DFT results

With r2SCAN, we obtain for BaSrAl2F10 (space group Imm2) a density of 3.735 g/cm^3, a nearest-neighbor distance averaged over all atoms of 1.904 Å, a unit cell dimension a of 5.194 Å, a lattice parameter b of 11.00 Å, a cell length c of 7.298 Å and a mean distance between the aluminum site and the 4 closest atoms of 1.674 Å.

With PBEsol, we obtain for RhCo4Ga5 (space group P4/mmm) (under uniaxial strain of +1% in the [001] direction) a density of electronic states g(E) within roughly 0.2 eV on either side of the Fermi level of 0.579 states/eV per atom, a spin polarization near the Fermi level of 20.63 %, a maximum spin magnetic moment on a single atom of 0.191 Bohr magnetons, an elastic strain energy of 0.639 meV/atom and a tension-positive uniaxial stress of 1.220 GPa.

Calculations on La2CoRu2Ni (space group C2/m) (on the lattice of La2IrRu2Ni) with optPBE-vdW yield a net magnetic moment μ of 0.18 Bohr magnetons per atom.

Calculations on FeCoC (space group P2/m) (spins up-up-down-down) with r2SCAN yield a theoretical energy gap of 0.00 eV.